Crystal	Case	Functional	Remark	Vacuum-level offset of the doped film minus that of the undoped film (positively polarized surface relative to negatively polarized surface) [eV]
free-standing (001) slab of polar orthorhombic (Pca21) Hf$_{0.5}$Zr$_{0.5}$O$_2$ with 6 cation layers	polar axis c, Hf and Zr in alternate planes, 1×2 cell, with 2 × (OH⁻ added on the positive face and H⁺ added on the negative face), doped with 2 Lu for Hf and 1 O vacancy per 53 Å² cell, dopants in the outermost cation layer at the polarization's negative face	LDA on r²SCAN+rVV10 geometries	not checked against measurements; sensitive to the arrangement of H	0.02
free-standing (111) slab of polar orthorhombic (Pca21) Hf$_{0.5}$Zr$_{0.5}$O$_2$ with 6 cation layers	polar axis c, Hf and Zr in alternate planes, 1×2 cell, with 2 × (OH⁻ added on the positive face and H⁺ added on the negative face), doped with 2 Y for Hf and 1 O vacancy per 91 Å² cell, dopants in the middle layers	r²SCAN on r²SCAN+rVV10 geometries	not checked against measurements; sensitive to the arrangement of H; its sign can depend on which middle layer the dopants took	0.07
free-standing (111) slab of polar orthorhombic (Pca21) ZrO$_2$ with 6 cation layers	polar axis c, with 1 × (OH⁻ added on the positive face and H⁺ added on the negative face), doped with 1 La for Zr and 1 interstitial H per 46 Å² cell, dopants in the outermost cation layer at the polarization's negative face	r²SCAN+rVV10	not checked against measurements; sensitive to the arrangement of H	1.00
a free-standing (0001) film of 7 cation layers cut from wurtzite (P63mc) AlN	2×2 cell, with 3 × (OH⁻ added on the positive face and H⁺ added on the negative face), doped with 1 Lu for Al per 33 Å² cell, dopants in the outermost cation layer at the polarization's negative face	LDA on r²SCAN+rVV10 geometries	not checked against measurements; sensitive to the arrangement of H	-0.31